First-principles data

Calculations on an orthorhombic Te$_{2}$SO$_{7}$ (010)/tetragonal BaTiO$_{3}$ (100) stack with r2SCAN+rVV10 yield a work of separation per unit area of 0.227 J m⁻², a shortest interfacial contact distance of 2.23 Å and an interface dipole of -0.941 eV.
Calculations on a trigonal HfSe$_{2}$ (0001)/cubic Ba$_{2}$MgWO$_{6}$ (111) stack with r2SCAN+rVV10 yield a work of separation per unit area of 0.428 J m⁻², a shortest interfacial contact distance of 2.64 Å and an interface dipole of 0.867 eV.
Calculations on an orthorhombic Mo$_{2}$C (101)/hexagonal CaAgAs (0001) stack with r2SCAN+rVV10 (remark: this method failed a lab check: work of separation) yield a work of separation per unit area of 2.74 J m⁻².
Calculations on a tetragonal InGaAs$_{2}$ (112) [zincblende (110)]/mullite-type Bi$_{2}$Al$_{4}$O$_{9}$ (100) stack with r2SCAN+rVV10 yield a work of separation per unit area of 0.663 J m⁻², a shortest interfacial contact distance of 1.82 Å and an interface dipole of 1.81 eV.
Calculations on a cubic TiNiSn (110)/c-BN (110) stack with r2SCAN+rVV10 yield a work of separation per unit area of 1.43 J m⁻², a shortest interfacial contact distance of 1.96 Å and an interface dipole of -0.749 eV.
Calculations on P4mm BaTiO3(110) on Fm-3m CaF2(110) with r2SCAN+rVV10 yield a work of separation per unit area of 1.14 J m⁻², a shortest interfacial contact distance of 2.24 Å and an interface dipole of 1.42 eV.
With r2SCAN+rVV10, we obtain for an orthorhombic RuSb$_{2}$ (010)/tetragonal InGaP$_{2}$ (100) [zincblende (110)] stack, lattice match 3 a work of separation per unit area of 1.44 J m⁻², a shortest interfacial contact distance of 2.45 Å and an interface dipole of -0.342 eV.
With r2SCAN+rVV10, we obtain for a L10 MnPt (101)/tetragonal MnPd (101) stack a work of separation per unit area of 4.03 J m⁻², a shortest interfacial contact distance of 2.68 Å and a CPD of 0.257 eV.
Calculations on a bcc Na (110)/tetragonal Nb$_{5}$Ge$_{3}$ (101) stack with r2SCAN+rVV10 yield a work of separation per unit area of 1.24 J m⁻², a shortest interfacial contact distance of 2.85 Å and a CPD of -1.20 eV.
With r2SCAN+rVV10, we obtain for a cubic HoTl (100)/hexagonal Zr (0001) stack, lattice match 4 a work of separation per unit area of 2.78 J m⁻², a shortest interfacial contact distance of 2.91 Å and a CPD of -0.900 eV.
Calculations on a rutile RuO$_{2}$ (100)/rock-salt MgO (100) stack, lattice match 2 with r2SCAN+rVV10 (remark: this method failed a lab check: work of separation) yield a work of separation per unit area of 1.03 J m⁻².
Calculations on Tl(0001) on NbC(001) (rock salt structure) with r2SCAN+rVV10 yield an interface separation energy of 0.940 J m⁻², a min(W$_{sep}$, 2γ_metal) of 0.938 J m⁻² and an interfacial spacing d of 2.78 Å.
With r2SCAN+rVV10, we obtain for a tetragonal Ba$_{4}$Sb$_{2}$O (001)/orthorhombic Na$_{2}$PtO$_{2}$ (011) stack a work of separation per unit area of 0.905 J m⁻², a shortest interfacial contact distance of 2.70 Å and an interface dipole of 2.19 eV.
With r2SCAN+rVV10, we obtain for a hcp Lu (0001)/cubic Rb$_{2}$O (111) stack (remark: this method failed a lab check: work of separation) a work of separation per unit area of 0.319 J m⁻².
With r2SCAN+rVV10, we obtain for a fluorite-type PtIn$_{2}$ (111)/bcc W (111) stack a work of separation per unit area of 4.16 J m⁻², a shortest interfacial contact distance of 2.78 Å and a CPD of 0.0311 eV.
Calculations on a hexagonal Pt$_{2}$Si$_{3}$ (0001)/trigonal CaMg$_{2}$As$_{2}$ (0001) stack, lattice match 2 with r2SCAN+rVV10 (remark: this method failed a lab check: work of separation) yield a work of separation per unit area of 1.58 J m⁻².
Calculations on a rutile RuO$_{2}$ (101)/tetragonal GeO$_{2}$ (101) stack with r2SCAN+rVV10 (remark: this method failed a lab check: work of separation) yield a work of separation per unit area of 3.79 J m⁻².
Calculations on a cubic TiRu (111)/cubic CoSi$_{2}$ (111) stack with r2SCAN+rVV10 yield a work of separation per unit area of 4.21 J m⁻², a shortest interfacial contact distance of 2.20 Å and a CPD of -0.989 eV.
With r2SCAN+rVV10, we obtain for a trigonal SnS$_{2}$ (0001)/rhombohedral Al$_{2}$O$_{3}$ (0001) stack a work of separation per unit area of 0.401 J m⁻², a shortest interfacial contact distance of 2.71 Å and an interface dipole of -0.729 eV.
Calculations on a tetragonal AlInAs$_{2}$ (112) [zincblende (110)]/cubic BaTe (100) stack with r2SCAN+rVV10 yield a work of separation per unit area of 0.361 J m⁻², a shortest interfacial contact distance of 3.00 Å and an interface dipole of 0.953 eV.
With r2SCAN+rVV10, we obtain for Pnma LaLuO3(100) on I-42d MgGeP2(001) a work of separation per unit area of 1.37 J m⁻², a shortest interfacial contact distance of 1.65 Å and an interface dipole of -1.81 eV.
With r2SCAN+rVV10, we obtain for F-43m GaSb(111)A on R-3m Ge4As2Te7(0001) a work of separation per unit area of 0.400 J m⁻², a shortest interfacial contact distance of 2.72 Å and an interface dipole of 0.133 eV.
Calculations on a hexagonal Be (0001)/cubic BaZrO$_{3}$ (100) stack, lattice match 4 with r2SCAN+rVV10 (remark: this method failed a lab check: work of separation) yield a work of separation per unit area of 0.969 J m⁻².
Calculations on a β-W (100)/cubic Mo$_{3}$Ge (100) stack with r2SCAN+rVV10 yield a work of separation per unit area of 7.01 J m⁻², a shortest interfacial contact distance of 2.54 Å and a CPD of 1.15 eV.
With r2SCAN+rVV10, we obtain for a hexagonal LiPd (10$\bar{1}$0)/monoclinic MgMoO$_{4}$ (110) stack (remark: this method failed a lab check: work of separation) a work of separation per unit area of 0.735 J m⁻².
Calculations on a cubic ZnS (100)/cubic LaAlO$_{3}$ (100) stack, lattice match 3 with r2SCAN+rVV10 yield a work of separation per unit area of 1.28 J m⁻², a shortest interfacial contact distance of 1.90 Å and an interface dipole of 1.32 eV.
With r2SCAN+rVV10, we obtain for I41/amd YPO4(110) on I41/amd YVO4(110), fit 2 a work of separation per unit area of 2.43 J m⁻², a shortest interfacial contact distance of 2.25 Å and an interface dipole of 0.165 eV.
With r2SCAN+rVV10, we obtain for a monoclinic Te$_{2}$O$_{5}$ (001)/α-Mg$_{3}$Sb$_{2}$ (01$\bar{1}$1) stack, lattice match 4 a work of separation per unit area of 2.42 J m⁻², a shortest interfacial contact distance of 1.87 Å and an interface dipole of 0.589 eV.
With r2SCAN+rVV10, we obtain for a trigonal GaAsO$_{4}$ (0001)/cubic Si (111) stack a work of separation per unit area of 2.41 J m⁻², a shortest interfacial contact distance of 1.63 Å and an interface dipole of 1.02 eV.
Calculations on an antifluorite Mg$_{2}$Si (110)/tetragonal CuInS$_{2}$ (110) stack with r2SCAN+rVV10 yield a work of separation per unit area of 1.19 J m⁻², a shortest interfacial contact distance of 2.30 Å and an interface dipole of -0.703 eV.
Calculations on Im-3m Li(110) on Fm-3m Ca(111), fit 3 with r2SCAN+rVV10 yield a work of separation per unit area of 1.07 J m⁻², a shortest interfacial contact distance of 3.16 Å and a CPD of 0.152 eV.
With r2SCAN+rVV10, we obtain for R-3c Al2O3(0001) on Fm-3m SrF2(111) a work of separation per unit area of 1.06 J m⁻², a shortest interfacial contact distance of 1.80 Å and an interface dipole of 0.305 eV.